{"compound": "RbTl2UCl6", "space_group": "R3, #146", "method": "HSE06", "calculated least direct gap [eV]": 2.86}
{"compound": "Ba2Rh3O8", "space_group": "C2/m, #12", "method": "HSE06", "calculated least direct gap [eV]": 1.66}
{"compound": "C6H13NO3", "space_group": "P-1, #2", "method": "r²SCAN+rVV10", "calculated least direct gap [eV]": 5.24}
{"compound": "Ba2PuTcO6", "space_group": "Fm-3m", "method": "HSE06", "calculated least direct gap [eV]": 2.76}
{"compound": "Fr3O4At", "space_group": "Imm2, #44", "method": "HSE06", "calculated least direct gap [eV]": 3.06, "calculated band gap with spin-orbit coupling [eV]": 2.85, "calculated least direct gap with spin-orbit coupling [eV]": 2.90}
{"compound": "Bi3GaSb2O11", "space_group": "Pc", "method": "HSE06", "calculated least direct gap [eV]": 4.32, "calculated band gap with spin-orbit coupling [eV]": 3.88, "calculated least direct gap with spin-orbit coupling [eV]": 3.91}
{"compound": "TlPO4", "space_group": "Cmcm", "method": "HSE06", "calculated least direct gap [eV]": 2.92, "calculated band gap with spin-orbit coupling [eV]": 2.54, "calculated least direct gap with spin-orbit coupling [eV]": 2.94}
{"compound": "RaS", "space_group": "Fm-3m", "method": "HSE06", "calculated least direct gap [eV]": 3.31, "calculated band gap with spin-orbit coupling [eV]": 3.10, "calculated least direct gap with spin-orbit coupling [eV]": 3.10}
{"compound": "CsRbNaP", "space_group": "P-3m1, #164", "method": "HSE06", "calculated least direct gap [eV]": 1.05, "calculated band gap with spin-orbit coupling [eV]": 1.04}
{"compound": "TlTmSe2", "space_group": "R-3m, #166", "method": "HSE06", "remark": "4f levels left out", "calculated least direct gap [eV]": 2.56, "calculated band gap with spin-orbit coupling [eV]": 1.43, "calculated least direct gap with spin-orbit coupling [eV]": 2.40}
{"compound": "Cs3Ag2PuCl8", "space_group": "C2/m, #12", "method": "HSE06", "calculated least direct gap [eV]": 3.51}
{"compound": "Cs3TbAc2Se6", "space_group": "C2/m", "method": "HSE06", "remark": "4f levels left out", "calculated least direct gap [eV]": 3.20, "calculated band gap with spin-orbit coupling [eV]": 2.82, "calculated least direct gap with spin-orbit coupling [eV]": 3.07}
{"compound": "Ca2Pt3O8", "space_group": "C2/m, #12", "method": "HSE06", "calculated least direct gap [eV]": 3.27, "calculated band gap with spin-orbit coupling [eV]": 3.21, "calculated least direct gap with spin-orbit coupling [eV]": 3.30}
{"compound": "Cs3Ge2Br7", "space_group": "I4/mmm", "method": "r²SCAN+rVV10", "calculated least direct gap [eV]": 1.08}
{"compound": "calcium borophosphate (CaBPO5)", "space_group": "P3121, #152", "method": "HSE06", "calculated least direct gap [eV]": 7.38, "calculated band gap with spin-orbit coupling [eV]": 7.38}
{"compound": "C4H10Cl2N2NiO2", "space_group": "P21/c, #14", "method": "HSE06", "calculated least direct gap [eV]": 5.37}
{"compound": "CsPO2S", "space_group": "P-1, #2", "method": "r²SCAN+rVV10", "calculated least direct gap [eV]": 4.77}
{"compound": "InHfF5", "space_group": "P21/c, #14", "method": "HSE06", "calculated least direct gap [eV]": 4.16, "calculated band gap with spin-orbit coupling [eV]": 4.08, "calculated least direct gap with spin-orbit coupling [eV]": 4.14}
{"compound": "C6H7ClCoN2O3", "space_group": "P21/c, #14", "method": "HSE06", "calculated least direct gap [eV]": 3.17}
{"compound": "YSiO2N", "space_group": "Cmcm", "method": "HSE06", "calculated least direct gap [eV]": 5.57, "calculated band gap with spin-orbit coupling [eV]": 5.57}
{"compound": "HgAsS2", "space_group": "C2, #5", "method": "HSE06", "calculated least direct gap [eV]": 2.46, "calculated band gap with spin-orbit coupling [eV]": 1.83, "calculated least direct gap with spin-orbit coupling [eV]": 2.44}
{"compound": "K2LiCrSe4", "space_group": "Fddd", "method": "HSE06", "calculated least direct gap [eV]": 0.38}
{"compound": "TiRuOsSi", "space_group": "F-43m", "method": "HSE06", "calculated least direct gap [eV]": 1.58, "calculated band gap with spin-orbit coupling [eV]": 0.67, "calculated least direct gap with spin-orbit coupling [eV]": 1.53}
{"compound": "Y4(Te4O10)(SO4)4", "space_group": "P-1, #2", "method": "r²SCAN", "calculated least direct gap [eV]": 4.22, "calculated band gap with spin-orbit coupling [eV]": 4.19}